Computed values

Crystal	Space group	Case	measured	Theory	Remark	Result
In2Zn (101) surface	I4/mcm	10.9 Å slab	-	PBE	-	mean distance to the nearest neighbour 2.875 Å; distance between the film's outermost nuclei 9.532 Å; shortest distance between two atoms 2.658 Å
AlGaInN3 (100) surface	P2_1	14.7 Å slab	-	revPBE+D3(BJ)	-	ionization energy 5.24 eV
W6Ti	C2/m	-	-	EAM (force field)	without LO-TO splitting	top optical phonon 298 cm-1
ordered Cd0.2Zn0.8Se	R3m	-	-	PBEsol	-	energy of formation -0.63 eV/atom
BAlSbAs	P1	-	-	PBE0	-	calculated widest gap near the Fermi level 1.260 eV; calculated gap between filled and empty levels 1.260 eV
ZnCd3Te3S	R3m	-	-	r2SCAN	-	highest zone-centre vibration of the computed cell 249.1 cm⁻¹; energy of mixing from Cd3ZnTe4 and Cd3ZnS4 in the P-43m structure 30.54 meV/atom
wurtzite CdTe (10-10) surface	P6_3mc	15.9 Å slab	CdTe (F-43m): ionisation energy = 5.8 eV	HSE06@PBE	-	ionization energy 5.65 eV
AuCoGe2	Pmn2_1	-	-	PBE	-	volume 16.0 Å³/atom
ZnPd2	Pnma	-	-	PBE	doubtful	density of states within about 0.4 eV of the Fermi level 0.352 states/eV per atom
ZrHfSe2Te2	Cm	-	-	PBE+D3(BJ)	-	lattice constant a 14.29 Å; lattice constant b 3.792 Å; lattice constant c 6.579 Å; density 7.161 g/cm³; mean distance to the nearest neighbour 2.734 Å; β of the conventional cell 117.3 °
CsCl-type LiAg	Pm-3m	(110) surface, 8.8 Å film	-	PBE+D3	doubtful	density of states within about 0.2 eV of the Fermi level 0.312 states/eV per atom
NbTaHfC3 (010) surface	Imm2	9.0 Å slab	-	rev-vdW-DF2	-	work function 3.84 eV
WK2Br3Cl3	Fmm2	-	-	SevenNet-l3i5 (machine-learned potential)	-	energy of formation -1.27 eV/atom
Cu3Pt2Ir	P3m1	-	-	PBE	-	lattice constant a 2.709 Å; lattice constant c 13.15 Å
monoclinic NbAlO4 (001) surface	C2/m	12.3 Å slab	-	HSE06@PBE	-	calculated smallest direct gap 5.441 eV
Sc3Al2N5	R-3m	Zn substituting for Al, 1 in 8	-	SevenNet-0 (machine-learned potential)	-	substitution energy 3.27 eV
PbSnSi4Ge6 (010) surface	Cm	6.1 Å slab	-	PBEsol	-	mean distance to the nearest neighbour 2.467 Å; distance between the film's outermost nuclei 5.072 Å; shortest distance between two atoms 2.369 Å
MoWSeTe3	P3m1	-	-	rev-vdW-DF2	-	lattice constant a 3.474 Å; lattice constant c 13.83 Å
WMoSe2Te2	P3m1	neutral W-on-Te antisite (next to 3 Mo), 24-atom cell, from the pure elements	-	PET-OMat-S (machine-learned potential)	doubtful: it includes the strain energy of another functional's geometry	defect formation energy 4.45 eV
WTa (010) surface	Imma	4.6 Å slab	-	PBE	-	calculated band gap 0.00 eV
fluorite-type Al2Pt (111) surface	Fm-3m	10.2 Å slab	-	PBE	doubtful: it includes the strain energy of another functional's geometry	surface energy 1.19 J/m2
C15 Mo2Zr	-	titanium substitutional on zirconium, 1 out of 8	-	PBE	-	density of states within about 0.4 eV of the Fermi level 0.664 states/eV per atom
HfGeSi4N8	R3m	-	-	LDA	-	mean electron mass 0.37 m_e
Si2GeO6	C222	-	-	LDA	-	volume 14.1 Å³/atom
Zn4SO3	P3m1	-	-	PBEsol	-	density 5.278 g/cm³; mean distance to the nearest neighbour 2.008 Å; lattice constant a 3.367 Å; lattice constant c 10.94 Å; mean distance from O to its 4 nearest neighbours 2.007 Å; mean distance from S to its 4 nearest neighbours 2.246 Å
rock-salt InP	Fm-3m	(001) surface, 13.7 Å film	-	PBEsol	-	density of states within about 0.2 eV of the Fermi level 0.527 states/eV per atom
RhIrBa2Sr2O8	Amm2	-	-	PBE	-	net moment 0.12 μB/atom
ordered In0.5Ga0.5P (100) surface	Pmn2_1	8.0 Å slab	bulk In0.5Ga0.5P (alloy, F-43m): band gap = 1.9 eV (298 K, direct, random alloy (disordered Ga/In))	HSE06@PBE	-	calculated smallest direct gap 2.036 eV
trigonal Te (0001) surface	-	11.9 Å slab	-	PBEsol+D3	doubtful: it includes the strain energy of another functional's geometry	surface energy 0.54 J/m2
Ti2CN	Cmmm	(010) surface, 4.2 Å film	-	r2SCAN	-	density of states within about 0.2 eV of the Fermi level 0.382 states/eV per atom
hcp Ti (0001) surface	-	15.8 Å slab	-	PBE	-	density of states within about 0.2 eV of the Fermi level 1.308 states/eV per atom
InAl2N3	P3m1	neutral F interstitial, 36-atom cell	-	TASK	-	calculated widest gap near the Fermi level 2.373 eV; calculated gap between filled and empty levels 0.000 eV